Calculated properties

| formula | symmetry | case | method | remark | ionization energy [eV] |
|---|---|---|---|---|---|
| gallium scandium oxide GaScO3 | C2/m | (100) surface, 12.7 Å thick | DFT (PBE) | - | 6.49 |
| In4TeSeS2 | - | sheet | DFT (PBE) | doubtful | 5.93 |